[r2SCAN] Bi1 Lu1 O1 V1 [Pmma, orthorhombic]: formation energy = -1.63 eV atom⁻¹
[LAK] Ta5CoSi2 [P-4m2] (remark: doubtful: it includes the strain energy of another functional's geometry): formation energy = -0.15 eV atom⁻¹
[PBEsol+D3(BJ)] Al2 P2 Sr1 [P63/mmc, hexagonal]: formation energy = -0.73 eV atom⁻¹
[mBEEF] Mo1 O2 Zn1 [R-3m, rhombohedral] (remark: doubtful: it includes the strain energy of another functional's geometry): formation energy = -1.29 eV atom⁻¹
[PBEsol] Ba1 Ca2 Ga2 Zn2 [R-3m, rhombohedral]: formation energy = -0.35 eV atom⁻¹
[PET-OMat-S (machine-learned potential)] Au4 In1 [Imma, orthorhombic]: formation energy = -0.10 eV atom⁻¹
[WC] Au1 Bi1 Sn1 [P-43m, cubic] (remark: doubtful: it includes the strain energy of another functional's geometry): formation energy = -0.09 eV atom⁻¹
[PBEsol] Zn2SiSe4 [Fd-3m]: formation energy = -0.33 eV atom⁻¹